DFT results

AuAgGa4 in Pmn21, +1.6% biaxial strain in the (010) plane / r2SCAN meta-GGA / density of states within about 0.4 eV of the Fermi level 0.312 states/eV per atom
Hf3Zr2C2N3 in R3m, +1.6% biaxial strain in the (0001) plane, other dimensions held / DFT (PBE) / density of states within about 0.2 eV of the Fermi level 0.246 states/eV per atom / energy relative to the unstrained cell 11.14 meV/atom / mean in-plane stress, positive in tension 8.996 GPa
intermetallic TiNbRu2 in Pmma, #51 / DFT (PBE) / volume 15.3 Å³/atom
Pd2Au3 in P4/mmm / DFT-LDA / formation energy -0.05 eV/atom
NaAgCl2 in P-3m1, -0.75% biaxial strain in the (0001) plane / DFT (PBE) / calculated band gap 1.64 eV
manganese nickel arsenide MnNiAs2 in P-3m1, #164 / r2SCAN meta-GGA (remark: not the ground state) / density of states within about 0.2 eV of the Fermi level 0.541 states/eV per atom / mean Fermi velocity 5.578 10⁵ m/s / spin polarisation near the Fermi level -19.37 % / largest spin moment on one atom 3.150 μB
ordered Hf0.25Ti0.75O2 in P2/m, #10 / DFT (PBE) / volume 11.2 Å³/atom
Mg6GeZnSe8 in C2/m, #12 / MACE-MPA-0 (machine-learned potential) / formation energy -1.00 eV/atom